Calculated properties

DFT (PBE) run on monoclinic WGeSi(1 0 0) surface in C2/m, monoclinic, 8.3 Å thick layer finished: DOS near EF (about ±0.2 eV) = 0.524 states/eV per atom
DFT (PBEsol) run on monoclinic PdPtSi2 in P2_1/m, monoclinic finished: DOS near EF (about ±0.2 eV) = 0.250 states/eV per atom
WC run on indium, (001)-oriented film, ca. 12 Å thick (remark: doubtful) finished: DOS near EF (about ±0.2 eV) = 0.482 states/eV per atom
DFT (PBEsol) run on hexagonal ZrHf2Lu(11-20) surface in P-6m2, hexagonal, 9.7 Å thick layer finished: DOS near EF (about ±0.2 eV) = 1.104 states/eV per atom